Computed values

HISS + transition-state theory with r²SCAN prefactors run on oxygen vacancy in amorphous In–Zn–O (In:Zn = 1:2), independent structural model 6 with 156 atoms (remark: a learned potential made the glass; not checked against measurements) finished: log₁₀(D₀ / cm² s⁻¹) for charge state +2, 100–400 °C = 0.3